DFT results

With GGA-PBEsol, we obtain for Pd4SeS7 in R3 (remark: doubtful: it includes the strain energy of another functional's geometry) a mixing energy relative to PdSe2 and PdS2 in the Pa-3 structure of 15.60 meV/atom.
With PET-OMat-S+D3(BJ) (machine-learned potential), we obtain for Ta substituting for Ti in TiSn2S6 in P-3m1 (1 in 4) an energy of substitution of 0.7 eV.
With rVV10, we obtain for a Sb atom occupying a Ge lattice site in MgGe2Br6 in P-3m1 (1/8 substitution) (remark: doubtful: the moment doesn't fit the electron count, so bands are partly filled on this k-mesh) a net spin magnetic moment per cell of 0.617 μB and a maximum local spin moment of 0.202 μB.
Calculations on In3Al3AsP5 in Cm with r2SCAN+D3(BJ) (remark: doubtful: it includes the strain energy of another functional's geometry) yield a mixing energy relative to InAlAs2 and InAlP2 in the Cm structure of 3.158 meV/atom.
With PBEsol+D3(BJ), we obtain for a neutral missing Ga atom (site 2 of 2) in InGaN2 in P3m1 (32 atoms per supercell) (remark: doubtful: the moment doesn't fit the electron count, so bands are partly filled on this k-mesh) a calculated HOMO-LUMO energy gap ΔE_HL of 0.000 eV.
With PET-MAD-S 1.6 (machine-learned potential), we obtain for In2AlSb3 (11-20) in P3m1 (film thickness 4.5 Å) a surface energy σ of 0.4 J m-2.
Calculations on TiHfCN (11-20) in R3m (film thickness 7.8 Å) with PET-MAD-S 1.6 (machine-learned potential) yield a surface energy σ of 3.6 J m-2.
With GGA-PBEsol, we obtain for CeIr2P2 (100) in P4/nmm (film thickness 8.2 Å) an average DOS within approximately ±0.2 eV of the Fermi level of 1.157 states/eV per atom.
With GGA-PBE, we obtain for the (110) surface of rock-salt HfC in Fm-3m (4.9 Å film) an average DOS within approximately ±0.2 eV of the Fermi level of 0.493 states/eV per atom.
With GGA-PBE, we obtain for an In atom occupying a Hf lattice site (site 5 of 5) in Hf5Se6Te4 in P3m1 (In doping level: 20%) an average DOS within approximately ±0.4 eV of the Fermi level of 0.256 states/eV per atom.
Calculations on a Co atom occupying a Si lattice site (next to 1 Si and 3 Sn) in Si3CSn2 in P3m1 (1/12 substitution) with SevenNet-l3i5 (machine-learned potential) yield an energy of substitution of 0.8 eV.
Calculations on the (11-20) surface of CaFCl in P63/mmc (5.9 Å film) with SevenNet-l3i5 (machine-learned potential) yield a surface energy σ of 0.5 J m-2.